First-principles data

| crystal | symmetry | case | theory | remark | surface energy [J/m²] |
|---|---|---|---|---|---|
| MoRuAl | I4mm | (110) surface, 10.4 Å film | GGA-PBEsol | - | 2.67 |
| SrCuZn3 | Cmcm | (100) surface, 12.0 Å film | r²SCAN+D3(BJ) | - | 1.09 |
| tetragonal Pd3Al(101) surface | I4/mcm, #140 | t_film = 4.4 Å | EAM (force field) | doubtful | 1.40 |
| tetragonal ordered Zr0.8Ti0.2N(110) surface | I4/m, #87 | t_film = 20.1 Å | r²SCAN | - | 2.33 |
| tetragonal Au5Ag4Ge(101) surface | P4/mmm, #123 | t_film = 8.6 Å | PBEsol+D3(BJ) | doubtful: it includes the strain energy of another functional's geometry | 1.94 |
| orthorhombic GaAl2B2N5(010) surface | Imm2, #44 | t_film = 21.4 Å | HSE | - | 2.97 |
| Fe5Pt4Pd | P2/m | (110) surface, 9.2 Å film | r²SCAN | - | 2.19 |
| orthorhombic SrCaZnP2(010) surface | Cmc2_1, #36 | t_film = 8.0 Å | DFT-LDA | doubtful: it includes the strain energy of another functional's geometry | 0.99 |
| half-Heusler YbPtSb(110) surface | - | t_film = 11.5 Å | PET-OMat-S (machine-learned potential) | - | 1.09 |
| rhombohedral Sc4CoPd2Zn(10-10) surface | R-3m, #166 | t_film = 5.3 Å | r²SCAN+rVV10 | - | 1.71 |
| cubic UGe3(111) surface | Pm-3m, #221 | t_film = 7.2 Å | HSE | doubtful: it includes the strain energy of another functional's geometry | 1.21 |
| cubic Cs2KRhF6(110) surface | Fm-3m, #225 | t_film = 9.6 Å | r²SCAN+SOC | doubtful: it includes the strain energy of another functional's geometry | 0.41 |